Within HSE06 on r2SCAN geometries, an O atom (bonded to 2 In and 1 Ga; 3.38 Å from the defect) at an O vacancy holding two H (charge 0; as two H on metals; the missing O was bonded to 3 In and 1 Ga; nearest metals Ga at 1.9 Å, In at 2.3 Å, In at 2.4 Å, In at 2.8 Å and In at 3.6 Å) in amorphous InGaZnO4 of low density (5.53 g/cm³) (remark: such values missed their lab check; a learned potential made the glass; includes a lasting rearrangement of the glass) is found to have a ¹⁷O C_Q of 5.27 MHz.

Within DFT (r2SCAN), an O atom (bonded to 1 In, 1 Ga and 1 Zn; 3.47 Å from the defect) at an O vacancy holding two H (charge +2; as one H on metal and a hydroxyl; the missing O was bonded to 3 In; nearest metals In at 1.8 Å, In at 2.3 Å, In at 2.3 Å, In at 3.2 Å and In at 3.6 Å) in a-InGaZnO (In:Ga:Zn = 10:1:1) (remark: such values missed their lab check; a learned potential made the glass) is found to have a ¹⁷O C_Q of 5.15 MHz and an electric-field-gradient (EFG) asymmetry η of 0.30.

Within DFT (r2SCAN), an O atom (bonded to 2 In and 1 Ga; 1.64 Å from the defect) at interstitial H (charge -1; as a hydroxyl; nearest metals Zn at 2.5 Å, Ga at 2.6 Å, In at 2.8 Å, In at 2.9 Å and In at 3.0 Å) in a-InGaZnO (In:Ga:Zn = 2:3:1) (remark: such values missed their lab check; a learned potential made the glass; metals trap two of the electrons, and in HSE06 such forms are almost never as stable as charge +1; includes a lasting rearrangement of the glass) is found to have a ¹⁷O C_Q of 3.64 MHz and an electric-field-gradient (EFG) asymmetry η of 0.52.

Within HSE06 on r2SCAN geometries, an O atom (bonded to 3 In and 1 Zn; 3.83 Å from the defect) (the higher in coupling of 2 such) at an O vacancy (charge +2; the missing O was bonded to 4 In; nearest metals In at 1.8 Å, In at 2.3 Å, In at 2.7 Å, In at 2.7 Å and In at 3.4 Å) in non-crystalline In-Zn oxide of metal composition In:Zn = 1:1 (remark: such values missed their lab check; a learned potential made the glass; the structure isn't a minimum in HSE06; includes a lasting rearrangement of the glass; the sign means little, as η is near 1) is found to have a ¹⁷O C_Q of 2.22 MHz.

An O atom (bonded to 2 Ga and 1 Zn at 1.82 to 1.97 Å) in a-InGaZnO (In:Ga:Zn = 1:4:1) (defect-free, melt-quenched sample 2) was studied in HSE06 on r2SCAN geometries (remark: such values missed their lab check; a learned potential made the glass), where its ¹⁷O C_Q equals 5.14 MHz.

An O atom (bonded to 3 In and 1 Zn; 3.38 Å from the defect) at an O vacancy holding two H (charge +2; as one H on metal and a hydroxyl; the missing O was bonded to 3 In; nearest metals In at 2.1 Å, In at 2.1 Å, In at 2.3 Å, In at 3.4 Å and In at 3.6 Å) in non-crystalline In-Zn oxide of metal composition In:Zn = 5:1 was studied in LAK on r2SCAN geometries (remark: such values missed their lab check; a learned potential made the glass; includes a lasting rearrangement of the glass), where its ¹⁷O C_Q equals 2.55 MHz.

Within r2SCAN with semicore states, an O atom (bonded to 1 In, 1 Ga and 1 Zn at 1.82 to 2.21 Å) in a-InGaZnO (In:Ga:Zn = 1:1:4) (defect-free, melt-quenched sample 2) (remark: such values missed their lab check; a learned potential made the glass) is found to have a ¹⁷O C_Q of 5.27 MHz.

An O atom (bonded to 1 In, 1 Ga and 2 Zn at 1.88 to 2.16 Å) in a-InGaZnO (In:Ga:Zn = 2:1:2) (defect-free, melt-quenched sample 4) was studied in LAK on r2SCAN geometries (remark: such values missed their lab check; a learned potential made the glass), where its ¹⁷O C_Q equals 1.76 MHz.

An O atom (bonded to 3 In; 2.33 Å from the defect) at interstitial H (charge +1; as a hydroxyl; nearest metals In at 2.7 Å, In at 2.7 Å, In at 2.7 Å, In at 2.8 Å and In at 2.9 Å) in In2O3 in the amorphous state was studied in HSE06 on r2SCAN geometries (remark: such values missed their lab check; a learned potential made the glass), where its ¹⁷O C_Q equals 5.43 MHz.

Within DFT (r2SCAN), an O atom (bonded to 2 In and 1 Ga at 1.79 to 2.11 Å) in non-crystalline In-Ga oxide of metal composition In:Ga = 1:1 (defect-free, melt-quenched sample 2) (remark: such values missed their lab check; a learned potential made the glass) is found to have a ¹⁷O C_Q of 4.44 MHz and an electric-field-gradient (EFG) asymmetry η of 0.76.

An O atom (neighbours Zn at 1.99 Å (which has 3 O), In at 2.07 Å (6 O), In at 2.19 Å (6 O), In at 2.47 Å (7 O); 2.87 Å from the defect) at interstitial H (charge -1; as H on metal; nearest metals Zn at 1.6 Å, Zn at 1.7 Å, In at 2.6 Å, In at 2.7 Å and In at 3.5 Å) in a-InGaZnO (In:Ga:Zn = 3:1:1) was studied in HSE06 on r2SCAN geometries (remark: such values missed their lab check; a learned potential made the glass; usually not the lowest form at this charge; includes a lasting rearrangement of the glass; the sign means little, as η is near 1), where its ¹⁷O C_Q equals -3.09 MHz and its electric-field-gradient (EFG) asymmetry η equals 0.84.

Within LAK on r2SCAN geometries, an O atom (bonded to 3 In; 3.08 Å from the defect) at interstitial H (charge +1; as a hydroxyl; nearest metals In at 2.6 Å, Ga at 2.6 Å, In at 2.8 Å, In at 3.1 Å and In at 3.1 Å) in a-InGaZnO (In:Ga:Zn = 3:2:1) (remark: such values missed their lab check; a learned potential made the glass; includes a lasting rearrangement of the glass) is found to have a ¹⁷O C_Q of 2.05 MHz.

Within LAK on r2SCAN geometries, an O atom (bonded to 2 Ga and 1 Zn at 1.85 to 2.13 Å) in a-InGaZnO (In:Ga:Zn = 2:2:1) (defect-free, melt-quenched sample 5) (remark: such values missed their lab check; a learned potential made the glass) is found to have a ¹⁷O C_Q of 5.10 MHz.

Within LAK on r2SCAN geometries, an O atom (bonded to 1 Ga and 2 Zn; 2.79 Å from the defect) at an O vacancy (charge +2; the missing O was bonded to 1 In, 1 Ga and 2 Zn; nearest metals In at 2.2 Å, Zn at 2.6 Å, Zn at 2.8 Å, Ga at 2.9 Å and Zn at 3.0 Å) in a-InGaZnO (In:Ga:Zn = 5:1:6) (remark: such values missed their lab check; a learned potential made the glass; the structure isn't a minimum in HSE06) is found to have a ¹⁷O C_Q of -3.55 MHz.

An O atom (bonded to 2 In and 1 Ga; 3.61 Å from the defect) at interstitial H (charge -1; as H on metal; nearest metals Ga at 1.8 Å, In at 1.8 Å, In at 2.9 Å, Ga at 3.0 Å and Ga at 3.3 Å) in amorphous In-Ga oxide (In:Ga = 2:1) was studied in LAK on r2SCAN geometries (remark: such values missed their lab check; a learned potential made the glass; usually not the lowest form at this charge), where its ¹⁷O C_Q equals 4.30 MHz.

Within LAK on r2SCAN geometries, an O atom (bonded to 1 In and 2 Zn; 3.13 Å from the defect) at interstitial H (charge -1; as H on metal; nearest metals Zn at 1.7 Å, Zn at 1.7 Å, Zn at 2.7 Å, In at 2.9 Å and Zn at 3.0 Å) in a-InGaZnO (In:Ga:Zn = 1:1:2) (remark: such values missed their lab check; a learned potential made the glass; usually not the lowest form at this charge) is found to have a ¹⁷O C_Q of 4.54 MHz.

An O atom (bonded to 1 Ga and 3 Zn; 3.72 Å from the defect) at interstitial H (charge +1; as a hydroxyl; nearest metals Ga at 2.4 Å, Zn at 2.5 Å, Zn at 2.6 Å, Zn at 3.1 Å and Ga at 3.2 Å) in a-InGaZnO (In:Ga:Zn = 5:1:3) was studied in LAK on r2SCAN geometries (remark: such values missed their lab check; a learned potential made the glass; includes a lasting rearrangement of the glass), where its ¹⁷O C_Q equals 1.44 MHz.

An O atom (bonded to 2 Ga and 1 Zn; 3.05 Å from the defect) at an O vacancy (charge +2; the missing O was bonded to 1 Ga and 2 Zn; nearest metals Ga at 1.8 Å, Zn at 2.1 Å, Zn at 2.2 Å, Ga at 3.2 Å and Zn at 3.5 Å) in non-crystalline Ga-Zn oxide of metal composition Ga:Zn = 1:1 was studied in HSE06 on r2SCAN geometries (remark: such values missed their lab check; a learned potential made the glass), where its ¹⁷O C_Q equals 5.50 MHz.

An O atom (bonded to 2 Ga and 2 Zn at 1.83 to 2.47 Å) in a-InGaZnO (In:Ga:Zn = 1:3:6) (defect-free, melt-quenched sample 4) was studied in LAK on r2SCAN geometries (remark: such values missed their lab check; a learned potential made the glass), where its ¹⁷O C_Q equals 3.28 MHz.

Within HSE06 on r2SCAN geometries, an O atom (bonded to 3 In; to 4 In without the defect; 3.56 Å from the defect) at an O vacancy (charge 0; the missing O was bonded to 4 In; nearest metals In at 2.2 Å, In at 2.2 Å, In at 2.4 Å, In at 2.4 Å and In at 3.1 Å) in amorphous In-Ga-Zn oxide (In:Ga:Zn = 4:2:3) (remark: such values missed their lab check; a learned potential made the glass; the sign means little, as η is near 1) is found to have a ¹⁷O C_Q of -4.98 MHz.

An O atom (bonded to 1 Ga and 3 Zn; to 1 Ga and 2 Zn without the defect; 3.55 Å from the defect) at an O vacancy (charge +2; the missing O was bonded to 1 In, 1 Ga and 2 Zn; nearest metals Zn at 1.8 Å, In at 2.1 Å, Zn at 2.5 Å, Ga at 2.7 Å and Zn at 3.1 Å) in amorphous In-Ga-Zn oxide (In:Ga:Zn = 2:1:3) was studied in HSE06 on r2SCAN geometries (remark: such values missed their lab check; a learned potential made the glass; includes a lasting rearrangement of the glass), where its ¹⁷O C_Q equals 2.58 MHz.

Within LAK on r2SCAN geometries, an O atom (neighbours Ga at 1.81 Å (which has 4 O), In at 2.08 Å (6 O), In at 2.24 Å (5 O); 3.18 Å from the defect) at interstitial H (charge -1; as H on metal; nearest metals In at 1.7 Å, In at 3.1 Å, In at 3.3 Å, Ga at 3.6 Å and Zn at 3.7 Å) in a-InGaZnO (In:Ga:Zn = 3:1:2) (remark: such values missed their lab check; a learned potential made the glass; usually not the lowest form at this charge) is found to have a ¹⁷O C_Q of 3.21 MHz and an electric-field-gradient (EFG) asymmetry η of 0.48.

An O atom (bonded to 2 In and 1 Zn; 3.32 Å from the defect) at an O vacancy holding one H (charge -1; as H on metal; the missing O was bonded to 3 In; nearest metals In at 2.0 Å, In at 2.0 Å, In at 2.2 Å, In at 3.3 Å and In at 3.8 Å) in non-crystalline In-Zn oxide of metal composition In:Zn = 2:1 was studied in HSE06 on r2SCAN geometries (remark: such values missed their lab check; a learned potential made the glass; the structure isn't a minimum in HSE06; it may ionize in a larger cell; metals trap two of the electrons, and in HSE06 such forms are almost never as stable as charge +1; includes a lasting rearrangement of the glass), where its ¹⁷O C_Q equals 4.18 MHz.

An O atom (bonded to 3 Ga at 1.82 to 1.98 Å) in Ga2O3 in the amorphous state (defect-free, melt-quenched sample 3) was studied in r2SCAN with semicore states (remark: such values missed their lab check; a learned potential made the glass), where its ¹⁷O C_Q equals 5.13 MHz.

Within DFT (r2SCAN), an O atom (bonded to 1 In and 2 Ga; 2.84 Å from the defect) at an O vacancy (charge 0; the missing O was bonded to 2 In and 1 Ga; nearest metals Ga at 1.6 Å, In at 2.0 Å, In at 2.2 Å, Ga at 3.0 Å and In at 3.5 Å) in non-crystalline In-Ga oxide of metal composition In:Ga = 3:1 (remark: such values missed their lab check; a learned potential made the glass) is found to have a ¹⁷O C_Q of 6.40 MHz and an electric-field-gradient (EFG) asymmetry η of 0.33.

An O atom (bonded to 2 In and 1 Zn at 1.93 to 2.12 Å) in amorphous In-Ga-Zn oxide (In:Ga:Zn = 1:3:2) (defect-free, quenched sample 3) was studied in HSE06 on r2SCAN geometries (remark: such values missed their lab check; a learned potential made the glass), where its ¹⁷O C_Q equals 5.17 MHz.

An O atom (bonded to 3 Zn; 3.31 Å from the defect) at an O vacancy (charge +2; the missing O was bonded to 4 Zn; nearest metals Zn at 2.4 Å, Zn at 2.5 Å, Zn at 2.5 Å, Zn at 2.6 Å and Zn at 2.8 Å) in amorphous In-Zn oxide (In:Zn = 1:3) was studied in DFT (r2SCAN) (remark: such values missed their lab check; a learned potential made the glass; the sign means little, as η is near 1), where its ¹⁷O C_Q equals -4.46 MHz and its electric-field-gradient (EFG) asymmetry η equals 0.99.

Within DFT (r2SCAN), an O atom (neighbours Ga at 1.97 Å (which has 4 O), Ga at 1.99 Å (4 O), Zn at 2.11 Å (4 O), In at 2.30 Å (6 O); 2.21 Å from the defect) at an O vacancy (charge +2; the missing O was bonded to 1 In, 1 Ga and 1 Zn; nearest metals Ga at 2.1 Å, Zn at 2.1 Å, In at 2.3 Å, In at 3.7 Å and In at 3.8 Å) in a-InGaZnO (In:Ga:Zn = 2:1:1) (remark: such values missed their lab check; a learned potential made the glass) is found to have a ¹⁷O C_Q of -4.06 MHz and an electric-field-gradient (EFG) asymmetry η of 0.71.

An O atom (bonded to 3 Ga; 3.26 Å from the defect) at interstitial H (charge -1; as a hydroxyl; nearest metals Ga at 2.5 Å, Ga at 2.6 Å, Ga at 2.6 Å, Ga at 2.7 Å and Ga at 2.8 Å) in non-crystalline Ga-Zn oxide of metal composition Ga:Zn = 5:1 was studied in LAK on r2SCAN geometries (remark: such values missed their lab check; a learned potential made the glass; metals trap two of the electrons, and in HSE06 such forms are almost never as stable as charge +1), where its ¹⁷O C_Q equals 4.19 MHz.